intermetallic PtNi$_3$Al$_4$(110) surface (P4/mmm), t$_{film}$ = 4.1 Å | PBEsol | surface energy σ 1.72 J/m^2
manganese sulfide MnS$_2$ (Pa-3), (001) face, t$_{film}$ = 8.2 Å | PBEsol (remark: doubtful) | surface energy σ 1.09 J/m^2
MnP-type PtGe(010) surface (Pnma), t$_{film}$ = 7.4 Å | PBEsol | surface energy σ 1.41 J/m^2
ordered Ga$_{0.5}$Al$_{0.5}$N(11-20) surface (R3m), t$_{film}$ = 6.3 Å | WC (remark: doubtful: it includes the strain energy of another functional's geometry) | surface energy σ 2.17 J/m^2
scandium tantalum carbide ScTaC$_2$ (R-3m), (11-20) face, t$_{film}$ = 6.4 Å | PET-OMat-S (machine-learned potential) | surface energy σ 2.81 J/m^2
baddeleyite-type HfO$_2$(001) surface, t$_{film}$ = 5.3 Å | PBE (remark: doubtful: a label or description may not fit the structure that was computed) | surface energy σ 1.16 J/m^2
Heusler LiPd$_2$Ge(110) surface, t$_{film}$ = 10.6 Å | PBEsol | surface energy σ 1.00 J/m^2
intermetallic MoCu$_2$Al(110) surface (P4/mmm), t$_{film}$ = 3.9 Å | PBE | surface energy σ 1.49 J/m^2
NbTiO4 (I-4m2), (100) surface, 7.8 Å film | r2SCAN (remark: doubtful: it includes the strain energy of another functional's geometry) | surface energy σ 0.78 J/m^2
titanium vanadium carbide Ti$_2$VC$_3$ (Immm), (001) face, t$_{film}$ = 18.0 Å | LDA (remark: doubtful: it includes the strain energy of another functional's geometry) | surface energy σ 4.09 J/m^2
tantalum niobium silicide Ta$_2$NbSi$_6$ (C222), (001) face, t$_{film}$ = 6.6 Å | PBEsol | surface energy σ 2.62 J/m^2
yttrium scandium nitride YSc$_2$N$_3$ (P-3m1), (10-10) face, t$_{film}$ = 11.3 Å | r2SCAN (remark: doubtful: it includes the strain energy of another functional's geometry) | surface energy σ 3.32 J/m^2